First-principles data

Crystal, Space group, System, Theory, Remark, Result, experiment
hexagonal RbKLiP, "P63mc, #186", -, HISS, doubtful: it relaxed to a cell whose proportions differ from the given one's by over 8%, lowest zone-centre optic mode frequency (negative when imaginary) 33.98 cm-1, -
CaAl2Se4, I422, -, GGA-PBEsol, without LO-TO splitting, highest phonon wavenumber at q = 0 (without LO–TO splitting) 414 cm-1, -
rhombohedral Mg2B, "R-3m, #166", -, PET-OMAD-S (machine-learned potential), -, V/N 15.7 Å3/atom, -
rhombohedral calcium zirconate, "R3c, #161", -, LDA, without LO-TO splitting, highest phonon wavenumber at q = 0 (without LO–TO splitting) 775 cm-1, -
cubic TaOs3, "Pm-3m, #221", -, LDA, -, density of electronic states g(E) within roughly 0.2 eV on either side of the Fermi level 0.969 states/eV per atom; ⟨vF⟩ 5.079 10⁵ m/s, -
HfW4VN6, P3m1, on the lattice of HfTi4VN6, GGA-PBEsol, -, theoretical bandgap energy 0.00 eV, -
triclinic RbGaGeBrCl5, "P1, #1", -, GGA-PBEsol, -, K0 15 GPa, -
cubic GaAl3N4, "P-43m, #215", -1.5% (111) biaxial strain, r²SCAN, -, V/N 10.4 Å3/atom, -
Al4SnSb, P4/mmm, -, HSE, without LO-TO splitting, highest phonon wavenumber at q = 0 (without LO–TO splitting) 273 cm-1, -
hexagonal silicon carbide, "P-6m2, #187", uniaxial strain ε = -3% along [0001], rev-vdW-DF2, -, theoretical bandgap energy 1.41 eV, "unstrained SiC (α, P63mc): band gap = 3.03 eV"
cubic W3Mn, "Fm-3m, #225", -, revTPSS, -, density of electronic states g(E) within roughly 0.2 eV on either side of the Fermi level 0.890 states/eV per atom; spin polarization near the Fermi level 48.20 %; largest on-site spin moment 1.653 μ_B, -
Ag2NiSi, P63/mmc, -, MACE-MPA-0 (machine-learned potential), -, V/N 15.8 Å3/atom, -